[hybrid DFT (HSE06)] Cu2TiCl6 in R-3, rhombohedral: calculated lowest direct bandgap = 1.99 eV
[r2SCAN+rVV10, fully quasi-harmonic] Cs2ZnPdF6 in Fm-3m: r2SCAN full-QHA average linear CTE at room temperature = 18.1 ×10⁻⁶ K⁻¹
[DFT (r2SCAN)] ScTaFe4 in F-43m, cubic: calculated band gap = 0.0 eV
[r2SCAN+rVV10] TbBi2O4Br in P4/mmm, tetragonal: calculated density = 8.69 g cm⁻³, E_hull (compound itself excluded from the hull) = -87 meV/atom
[r2SCAN+rVV10] Ba2BiF in P4/nmm, tetragonal: atomic volume = 33 Å3/atom
[r2SCAN+D4] SF2 in C2, monoclinic: formation energy per atom = -1.1 eV atom⁻¹
[DFT (r2SCAN)] Cu2ZnTiSe4 in I-4: atomic volume = 22 Å3/atom
[r2SCANh] Ba3CdTa2O9 in P-3m1, trigonal: calculated band gap = 5.0 eV
[DFT (PBE)] CsBaSbSe4 in P21/m, monoclinic: magnetic moment = 0.0 μ_B/atom
[r2SCAN+rVV10] KInBr2 in P21/m, monoclinic: calculated band gap = 2.7 eV
[DFT (PBE)] LaPtSi3 in I4mm, tetragonal: magnetic moment = 0.0 μ_B/atom
[DFT (r2SCAN)] KCuF4 in P-62m: calculated density = 3.46 g cm⁻³, E_hull (compound itself excluded from the hull) = 11 meV/atom, crystal binding energy relative to isolated atoms = 3.57 eV atom⁻¹
[DFT (r2SCAN)] KCaBi in P4/nmm, tetragonal: calculated density = 3.90 g cm⁻³, E_hull (compound itself excluded from the hull) = -64 meV/atom, crystal binding energy relative to isolated atoms = 2.62 eV atom⁻¹
[DFT (r2SCAN)] KBiCl2F6 in C2/m, monoclinic, no spin: atomic volume = 20 Å3/atom
[r2SCAN+D4] Ti2NbSbTe5 in Cm, monoclinic: calculated density = 6.52 g cm⁻³, E_hull (compound itself excluded from the hull) = 104 meV/atom, total DOS at the Fermi energy = 0.49 per eV per atom
[r2SCAN+U] CuMn2F6 in P2, monoclinic: magnetic moment = 0.4 μ_B/atom
[DFT (r2SCAN)] ZnBe3O4 in Pmn21, orthorhombic: atomic volume = 8 Å3/atom
[DFT (r2SCAN)] LuMg in Fd-3m, cubic: formation energy per atom = 0.1 eV atom⁻¹
[DFT (PBE)] Y4Zr3O12 in P-1, triclinic: atomic volume = 13 Å3/atom
[hybrid DFT (HSE06)] Ca3Mg3Sb4 in R-3m, rhombohedral: calculated lowest direct bandgap = 1.45 eV
[the Bethe-Salpeter equation (on r2SCAN's bands, from HSE06's gap)] LiPO3 in I-42d, tetragonal, gap: HSE06: first bright exciton energy (based on the HSE06 gap) = 6.58 eV
[r2SCAN+U+rVV10] MnVF8 in P21, monoclinic: calculated density = 3.11 g cm⁻³, E_hull (compound itself excluded from the hull) = 42 meV/atom
[r2SCAN+rVV10] GaTeCl in P3m1: magnetic moment = 0.0 μ_B/atom
[DFT (PBE)] β-WB: shear modulus = 189.4 GPa, Young's modulus = 480 GPa; vs measured: Young's modulus 608 GPa (β, orthorhombic Bf CrB-type)